DFT results

DFT-LDA predicts that CuHg2InS4 (Cm) has a computed E_gap of 0.00 eV.

TPSS predicts that Al2NP (Pmn2_1) has a computed E_gap of 0.31 eV.

AM05 gives AlAs5GaIn2Sb (Cm) (ε_[001] = +3%, uniaxial) a computed E_gap of 0.24 eV.

DSH gives ZnCdOS (Cc) a computed E_gap of 2.26 eV.

hybrid DFT (HSE06) gives TiAg2 (Cmcm) (on the lattice of TiCu2) a computed E_gap of 0.00 eV.

vdW-DF2 gives AsBaBrSr (R3m) a computed E_gap of 1.06 eV.

GW (G₀W₀@r2SCAN) gives Hf2CN4 (P-3m1) a computed E_gap of 3.58 eV.

hybrid DFT (HSE06) predicts that MgHg3Te4 (Amm2) (on the lattice of CdHg3Te4) has a computed E_gap of 0.49 eV.

SCAN+rVV10 predicts that NbPt (Amm2) has a computed E_gap of 0.00 eV. In the lab, NbPt (phase not stated) shows a band gap of 0 eV (a metal, no gap).

DD-RSH-CAM gives HgSe4SiTl2 (I-42m) a computed E_gap of 1.60 eV.

HSEsol predicts that AlHfIr2Y (I-4m2) has a computed E_gap of 0.00 eV.

hybrid DFT (HSE06) gives Ga4MgO8Zn (R3m) a computed E_gap of 4.01 eV. As measured, Zn0.5Mg0.5Ga2O4 (alloy, spinel, Fd-3m) has an optical gap of 4.75 eV (single crystal, pseudo-direct, optical absorption).

HISS gives HfTa3CN3 (Amm2) a computed E_gap of 0.00 eV.

DFT (PBEsol) gives ZrTiNSe (P-6m2) a computed E_gap of 0.00 eV.

hybrid DFT (HSE06) gives InMg2SnSr (I4mm) (sheared by +3.6% between the [110] and [001] axes) a computed E_gap of 0.00 eV.

mBEEF predicts that Pb2SSe2Sn (Imm2) has a computed E_gap of 0.44 eV.

hybrid DFT (HSE06) predicts that AlGaN3Y (P6_3mc) has a computed E_gap of 3.16 eV.

HISS predicts that InGa4P5 (R3m) has a computed E_gap of 2.28 eV.

HSE06+D3 predicts that HSe2Y (Pmn2_1) has a computed E_gap of 2.57 eV.

OFR2 predicts that Zn4Te3O (P-43m) has a computed E_gap of 0.00 eV.

TASK predicts that TiSiO4 (titanium orthosilicate) (P2/c) has a computed E_gap of 3.21 eV.

HISS gives CoMoPt2 (Cmcm) a computed E_gap of 0.00 eV.

hybrid DFT (HSE06) predicts that AgAl3Zr2 (R-3m) has a computed E_gap of 0.00 eV.

HISS predicts that CaZnSi (P63/mmc) has a computed E_gap of 0.00 eV.